Q: What does DFT-r2SCAN give for B6 Ba2 F1 Na3 O12 (P63/m)?
A: The formation enthalpy is -2.76 eV atom⁻¹.

Q: What does DFT-r2SCAN give for Co2 Ni1 Sc3 Sn3 (P-62m)?
A: The formation enthalpy is -0.51 eV atom⁻¹.

Task: estimate the DFT-r2SCAN result for Zr2AsTe (P63/mmc).
Answer: formation enthalpy -1.19 eV atom⁻¹

Q: What does DFT-r2SCAN give for F6 K2 Na1 Sb1 (P21/c)?
A: The formation enthalpy is -2.78 eV atom⁻¹.

Task: estimate the DFT-r2SCAN result for CaRhIrO6 (P-31c).
Answer: formation enthalpy -1.39 eV atom⁻¹

Q: What does DFT-r2SCAN give for Al3 Ca1 O7 Y1 (Cmm2)?
A: The formation enthalpy is -3.43 eV atom⁻¹.

Task: estimate the DFT-r2SCAN result for Al4 Au3 Ca2 Ge1 (P-4m2).
Answer: formation enthalpy -0.61 eV atom⁻¹

Task: estimate the DFT-r2SCAN result for Dy1 S6 Sc2 Tl3 (C2/m).
Answer: formation enthalpy -1.63 eV atom⁻¹

Q: What does r²SCAN+U give for Np3 O12 Rb2 Y1 (P-1)?
A: The formation enthalpy is -2.86 eV atom⁻¹.

Task: estimate the DFT-r2SCAN result for Al1 Ba2 F9 Zn1 (Pnma).
Answer: formation enthalpy -3.77 eV atom⁻¹

Task: estimate the r²SCAN+U+rVV10 result for C14H18Co2N2O14 (P-1).
Answer: formation enthalpy -0.72 eV atom⁻¹

Q: What does DFT-r2SCAN give for C3 O1 Sc8 Se3 (R-3m)?
A: The formation enthalpy is -1.51 eV atom⁻¹.

Q: What does r²SCAN+U give for F8 Ni2 Pt1 (C2/m)?
A: The formation enthalpy is -1.91 eV atom⁻¹.

Task: estimate the DFT-r2SCAN result for Hf4 Mg1 Pd15 (P4/mmm).
Answer: formation enthalpy -0.82 eV atom⁻¹

Task: estimate the DFT-r2SCAN result for NiCo3Cr8S16 (R3m).
Answer: formation enthalpy -0.92 eV atom⁻¹

Task: estimate the DFT-r2SCAN result for Al1 Ni2 Zn1 (P4/mmm).
Answer: formation enthalpy -0.45 eV atom⁻¹

Q: What does r²SCAN+rVV10 give for C8H13NO2 (P21)?
A: The formation enthalpy is -0.29 eV atom⁻¹.

Q: What does DFT-r2SCAN give for Am1 F6 Fr2 K1 (Fm-3m)?
A: The formation enthalpy is -3.34 eV atom⁻¹.

Q: What does r²SCAN+U+rVV10 give for CsNiCoCl6 (P312)?
A: The formation enthalpy is -1.16 eV atom⁻¹.

Q: What does DFT-r2SCAN give for C1 Co1 Cu1 Sc2 (P4/mmm)?
A: The formation enthalpy is -0.37 eV atom⁻¹.

Task: estimate the DFT-r2SCAN result for Ba2 Sr3 Zn2 (Cmmm).
Answer: formation enthalpy -0.10 eV atom⁻¹

Task: estimate the r²SCAN+U+rVV10 result for Br3 Fr1 Ni1 (P63/mmc).
Answer: formation enthalpy -1.25 eV atom⁻¹

Task: estimate the DFT-r2SCAN result for La3 S8 Y5 (R-3m).
Answer: formation enthalpy -2.32 eV atom⁻¹

Q: What does DFT-r2SCAN give for hexagonal CoNiP (P-62m)?
A: The formation enthalpy is -0.51 eV atom⁻¹.